Simulation summary

| compound | symmetry | case | method | result |
|---|---|---|---|---|
| BiSbTe3 | R-3m | random alloy | r²SCAN+rVV10 | average volume per atom 34.0 A^3/atom |
| Y$_{5}$Bi$_{4}$Se (yttrium bismuth selenide) | I4/m | (110) slab, Bi-terminated, with Y beneath | r²SCAN+rVV10 | work function Φ 3.54 eV |